{"formula": "Rh(hfac)(CO)2 adsorbed on Rh(111) precovered with 7.6 H per nm²", "case": "1.57 nm² cell, hfac: hexafluoroacetylacetonate", "xc": "rev-vdW-DF2", "largest C-C bond length inside the adsorbate [angstrom]": 1.55, "longest intra-adsorbate C-F bond length [angstrom]": 1.36}
{"formula": "Bi solute at the Σ13 (510)/[001] symmetrical tilt grain boundary of bcc Mo", "case": "1 solute atom per 0.76 nm²", "xc": "DFT-r2SCAN", "remark": "this method missed its lab check", "ΔE_seg for the most stable segregation site, bulk Mo substitutional reference (negative = attractive) [eV]": -1.93}
{"formula": "amorphous ternary oxide containing gallium and zinc in a mole ratio of 2 to 1", "case": "O atom (bonded to 3 Ga and 1 Zn; to 3 Ga without the defect; 2.14 Å from the defect) at an O vacancy (charge +2; the missing O was bonded to 2 Ga and 1 Zn; nearest metals Ga at 1.9 Å, Ga at 2.2 Å, Zn at 2.5 Å, Ga at 3.4 Å and Ga at 3.5 Å)", "xc": "HSE06 on r²SCAN geometries", "remark": "such values missed their lab check; a learned potential made the glass", "C_Q(¹⁷O) [MHz]": 2.46}
{"formula": "gas-phase dissociative electron attachment e⁻ + Sc(OH)(OiPr)2 → Sc(OH)(OiPr)⁻ + OiPr", "xc": "B2GP-PLYP-D3(BJ)//ωB97X-D3(BJ)", "remark": "not checked against measurements", "thermodynamic energy threshold E_thr at 0 K [eV]": 4.42}
{"formula": "Ru(CO)4 adsorbed on the Al-terminated (100) face of RuAl after preadsorption of 7.4 CO species per nm²", "case": "cell cross-section 1.07 nm^2", "xc": "rev-vdW-DF2", "remark": "this method missed its lab check on clean surfaces; an adsorbed state may be short-lived; it may split as it lands", "coverage-induced change in adsorption energy from the clean surface (positive if weaker) [eV]": 0.66}
{"formula": "organosilicate glass (SiCOH) with one methyl group to each Si (modelled as Si22C22O33H66)", "case": "reaction Si-CH3 + H2S → Si-SH + CH4 of one molecule with one Si-CH3 bond, at one 1.85 Å bond picked as typical, with the attacked Si bonded to 3 O and 1 C, and the leaving C to 3 H and 1 Si at angles of 110°, 111° and 112° to the bond, with the molecule beside it, before it reacts", "xc": "r²SCAN+rVV10", "remark": "the glass is a bond-switching model", "Si···C separation of the attacked centre and the leaving atom [angstrom]": 1.84, "distance of the molecule's sulfur atom from the attacked silicon atom [angstrom]": 4.88, "distance between the S of the molecule and the transferred H [angstrom]": 1.35, "C···H distance (leaving atom to transferred atom) [angstrom]": 3.44}
{"formula": "InAlP2", "sg": "#115", "case": "potassium replacing aluminum", "xc": "DD-RSH-CAM", "r_min(K–P), charge state q = +1 [angstrom]": 2.96, "displacement of K from the lattice site in charge state +1 [angstrom]": 0.68, "r_min(K–P), charge state q = 0 [angstrom]": 2.86, "displacement of K from the lattice site in charge state 0 [angstrom]": 0.77, "r_min(K–P), charge state q = -1 [angstrom]": 2.82, "displacement of K from the lattice site in charge state -1 [angstrom]": 0.61}
{"formula": "C diffusion along the coincidence interface of W(001) with TiN(001)", "case": "matched at 8:9 surface cells, rotated by 45°, TiN strained by -0.2% and -0.2%", "xc": "DFT-r2SCAN", "remark": "this method missed its lab check; an idealized interface", "migration activation energy E_m of the C interstitial along [010] [eV]": 1.95, "migration activation energy E_m of the C interstitial along [-100] [eV]": 1.95}
{"formula": "ALD surface step IrCl3* + Si* → IrCl2* + SiCl* on Ir(111) with 7.8 nm⁻² of preadsorbed Si", "case": "cell cross-section 1.03 nm^2", "xc": "harmonic transition-state theory on rev-vdW-DF2", "remark": "this method missed its lab check on clean surfaces' barriers; the surface itself rearranges; a pose with a barely broken bond is lower; an adsorbed state may be short-lived; it may split as it lands; only an estimate, as no saddle converged; may be too fast, as any rise to the separated fragments isn't counted", "base-10 logarithm of the per-site forward rate constant in s⁻¹ at 200 °C and unit coverages": 13.0, "base-10 logarithm of the per-site forward rate constant in s⁻¹ at 300 °C and unit coverages": 13.1, "base-10 logarithm of the per-site forward rate constant in s⁻¹ at 400 °C and unit coverages": 13.1}
{"formula": "Os-doped 2H-MoSe2 (P63/mmc) with 4.17% of Mo sites substituted (6.7×10²⁰ cm⁻³)", "case": "bulk layered crystal, periodic neutral dopants, undoped r2SCAN+rVV10 lattice, site symmetry mm2, no SOC", "xc": "HSE06 on r²SCAN+rVV10 geometries", "remark": "not checked against measurements", "calculated undoped band-gap energy E_g0 [eV]": 1.388}
{"formula": "lutetium-doped Hf0.5Zr0.5O2, antipolar orthorhombic phase (Pbca), 6.25% of cation sites doped, 1.56% of oxygen sites vacant as compensation", "case": "epitaxially strained to the (001) plane of the polar phase at -2% biaxial strain, in its own lowest-energy orientation, single Hf15Zr15Lu2O63 SQS", "xc": "DFT-PBEsol", "remark": "not checked against measurements", "energy relative to the polar o-phase (Pca2_1) film [meV per formula unit]": -40.6}
{"formula": "clean Si(001)-2×1", "case": "band of the Si-H stretch of SiH bonded to three Si (one mode per cell) at the reacting site after the step SiH3Cl(g) → SiH2Cl* + H* (at neighbouring atoms of two dimers in one row (bare Si and bare Ge)), 2.4 nm² cell", "xc": "rev-vdW-DF2", "remark": "the product may have lower forms", "ν̃_harm [cm⁻¹]": 2071}
{"formula": "amorphous ternary oxide containing indium and gallium in a mole ratio of 1 to 1", "case": "Ga atom (bonded to 4 O; 2.47 Å from the defect) at interstitial H (charge -1; as a hydroxyl; nearest metals Ga at 2.5 Å, In at 2.5 Å, In at 2.7 Å, In at 2.7 Å and In at 2.8 Å)", "xc": "LAK on r²SCAN geometries", "remark": "such values missed their lab check; a learned potential made the glass; it may ionize in a larger cell; metals trap two of the electrons, and in HSE06 such forms are almost never as stable as charge +1; includes a lasting rearrangement of the glass", "⁷¹Ga C_Q [MHz]": -15.4}
{"formula": "rutile GeO2", "sg": "P42/mnm", "case": "Hg on Ge's site, net spin 1 μB at charge -1 and 0 μB at charge -2", "xc": "DFT-HSE06", "remark": "from an extrapolated curve; such barriers missed their lab check, and real ones can be far lower", "ΔE_b for hole capture, q = -2 (classical, from potential energy curves along the configuration coordinate) [eV]": 0.67}
{"formula": "Mo diffusion along the (11-24)[1-100] symmetric tilt grain boundary in hcp Ru", "xc": "DFT-PBEsol", "remark": "the same calculation in r2SCAN missed its lab check", "activation energy Q for diffusion parallel to [1-100], incl. any defect formation [eV]": 3.25, "activation energy Q for diffusion parallel to [22-4-3], incl. any defect formation [eV]": 3.04, "change in diffusion activation energy from bulk to boundary (direction of lowest activation energy) [eV]": -2.52, "activation energy in the easiest direction minus the bulk value, plus the segregation energy [eV]": -2.69}
{"formula": "In-Ga-Zn oxide (amorphous, 3:2:1 metal atomic ratio)", "case": "Ga atom (bonded to 5 O; 3.84 Å from the defect) at an O vacancy holding two H (charge 0; as two H on metals; the missing O was bonded to 2 In, 1 Ga and 1 Zn; nearest metals Zn at 1.7 Å, Ga at 2.0 Å, In at 2.8 Å, In at 2.8 Å and In at 3.2 Å)", "xc": "DFT-r2SCAN", "remark": "such values missed their lab check; a learned potential made the glass; includes a lasting rearrangement of the glass; the sign means little, as η is near 1", "⁷¹Ga C_Q [MHz]": -19.5, "EFG asymmetry parameter η": 0.91}